First-principles data

formula & symmetry & case & functional & density of states within about 0.2 eV of the Fermi level [states/eV per atom] & mean Fermi velocity [10⁵ m/s] \\
\hline
VNbCN & R3m, no. 160 & (0001) plane strained biaxially by -2.4%, remaining dimensions unchanged & r2SCAN+rVV10 & 0.393 & 4.948 \\